At the r2SCAN+D3(BJ)-ATM level, Mo-site Si in rhombohedral MoS₂ (1 in 12) shows a net spin magnetic moment per cell of 2 Bohr magnetons and a maximum atom-resolved spin moment of 0.254 Bohr magnetons.
According to mBEEF, Hf-site In in monoclinic HfO₂ (1 in 8) has a net spin magnetic moment per cell of 1 Bohr magnetons and a maximum atom-resolved spin moment of 0.174 Bohr magnetons.
At the GAM level, a neutral H interstitial in MgCdZn4Te6 (P1) (36-atom cell) shows a net spin magnetic moment per cell of 0.955 Bohr magnetons and a maximum atom-resolved spin moment of 0.206 Bohr magnetons.
At the GGA-PBEsol level, Cr substituting for In in chalcopyrite AgInSe2 (I-42d) (1 in 8) shows a net spin magnetic moment per cell of 2.926 Bohr magnetons and a maximum atom-resolved spin moment of 2.802 Bohr magnetons.
At the r2SCAN+D3(BJ)-ATM level, Sb substituting for Se (site 1 of 5) in HfSSe (P1) (1 in 10) (remark: doubtful) shows a net spin magnetic moment per cell of 0.333 Bohr magnetons and a maximum atom-resolved spin moment of 0.107 Bohr magnetons.
According to optB88-vdW, La-site Zr in TaLaBa₂O₆ (R3̄, rhombohedral) (1 in 4) (remark: doubtful) has a net spin magnetic moment per cell of 0.333 Bohr magnetons and a maximum atom-resolved spin moment of 0.081 Bohr magnetons.
At the GGA-PBEsol level, a neutral vacant Gd site in Gd₂CaO₄ (Fd3̄m, cubic) (28-atom cell) shows a net spin magnetic moment per cell of 46 Bohr magnetons and a maximum atom-resolved spin moment of 6.807 Bohr magnetons.
According to GGA-PBEsol, neutral vanadium on the S site in VCsS₂O₈ (P3̄, trigonal) (36-atom cell) has a net spin magnetic moment per cell of 5 Bohr magnetons and a maximum atom-resolved spin moment of 1.202 Bohr magnetons.
At the PBEsol+D3(BJ) level, Te substituting for Cl in Cs2AgInCl6 (I4/mmm) (1 in 18) shows a net spin magnetic moment per cell of 1 Bohr magnetons and a maximum atom-resolved spin moment of 0.342 Bohr magnetons.
According to GGA-PBEsol, a neutral vacant Al site (site 3 of 4) in AlScN₂ (Pm, monoclinic) (32-atom cell) (remark: doubtful: the cell, or its vacuum, may be too small for this result) has a net spin magnetic moment per cell of 1 Bohr magnetons and a maximum atom-resolved spin moment of 0.226 Bohr magnetons.
According to r2SCAN meta-GGA, Br-site Te in CsBrF₆ (R3̄m, rhombohedral) (1 in 4) has a net spin magnetic moment per cell of 1 Bohr magnetons and a maximum atom-resolved spin moment of 0.237 Bohr magnetons.
At the vdW-DF-cx level, a neutral vacant Ge site (site 2 of 2) in Pt₂Ti₂GeSi (R3m, rhombohedral) (48-atom cell) (remark: doubtful) shows a net spin magnetic moment per cell of 0.204 Bohr magnetons and a maximum atom-resolved spin moment of 0.042 Bohr magnetons.